We ran r²SCAN+rVV10 on the ligand transfer F* + Zn(CH3)2 → CH3* + ZnF(CH3), which hands CH3 to a top Al atom (originally bonded to 2 O and 2 F) on amorphous Al2O3 with 7.2 F per nm² (1.11 nm² cell) (remark: not checked against measurements; one patch of a glass that a learned potential made; the surface is metastable, as it has a lower form) and found that its energy of the most strongly bound state found (relative to the separated reactants) is -1.19 eV and its reaction energy (from the most strongly bound state found to the separated products) is 1.93 eV.
When the ligand transfer F* + AlCl3 → Cl* + AlFCl2, which hands Cl to a top Mg atom (originally bonded to 5 F) on MgF2 (110) surface (1.58 nm² surface cell) is calculated with HSE06-D3(BJ)//r²SCAN+rVV10 (remark: not checked against measurements), the energy of the most strongly bound state found (relative to the separated reactants) is -2.70 eV.
When the ligand transfer F* + Ga(CH3)3 → CH3* + GaF(CH3)2, which hands CH3 to a top Al atom (originally bonded to 6 F) on α-AlF3(01-12), six-coordinated site (1.92 nm² surface cell) is calculated with RPBE//r²SCAN+rVV10 (remark: not checked against measurements), the energy of the most strongly bound state found (relative to the separated reactants) is -0.83 eV and the reaction energy (from the most strongly bound state found to the separated products) is 1.53 eV.
We ran RPBE//r²SCAN+rVV10 on the ligand transfer F* + PCl3 → Cl* + PFCl2, which hands Cl to a top Ga atom (originally bonded to 3 F and 2 O) on fluorinated β-Ga2O3 (010) surface with an F coverage of 11.6 nm⁻² (1.37 nm² surface cell) (remark: not checked against measurements; the surface is metastable, as it has a lower form) and found that its energy of the most strongly bound state found (relative to the separated reactants) is 0.11 eV and its reaction energy (from the most strongly bound state found to the separated products) is -0.57 eV.
We ran rev-vdW-DF2//r²SCAN+rVV10 on the ligand transfer F* + SOCl2 → Cl* + SOFCl, which hands Cl to a top Ga atom (originally bonded to 5 F) on fivefold-coordinated site on GaF3(01-12) (2.01 nm² surface cell) (remark: not checked against measurements) and found that its energy of the most strongly bound state found (relative to the separated reactants) is -1.23 eV.
When the ligand transfer F* + BCl3 → Cl* + BFCl2, which hands Cl to a top La atom (originally bonded to 9 F) on LaF3 (0001) surface (1.33 nm² surface cell) is calculated with ωB97M-V//r²SCAN+rVV10 (remark: not checked against measurements), the energy of the most strongly bound state found (relative to the separated reactants) is -2.21 eV and the reaction energy (from the most strongly bound state found to the separated products) is 1.38 eV.
We ran RPBE//r²SCAN+rVV10 on the ligand transfer F* + SiCl(CH3)3 → Cl* + SiF(CH3)3, which hands Cl to a top In atom (originally bonded to 6 F) on InF3 (01-12) surface (1.17 nm² surface cell) (remark: not checked against measurements) and found that its energy of the most strongly bound state found (relative to the separated reactants) is -0.33 eV and its reaction energy (from the most strongly bound state found to the separated products) is -0.23 eV.
When the ligand transfer F* + Al(CH3)3 → CH3* + AlF(CH3)2, which hands CH3 to a top Hf atom (originally bonded to 5 F and 1 O) on amorphous HfO2 with 6.7×10¹⁴ F atoms/cm² (1.19 nm² surface cell) is calculated with HSE06-D3(BJ)//r²SCAN+rVV10 (remark: not checked against measurements; one patch of a glass that a learned potential made; the surface is metastable, as it has a lower form), the energy of the most strongly bound state found (relative to the separated reactants) is -2.25 eV and the reaction energy (from the most strongly bound state found to the separated products) is 2.40 eV.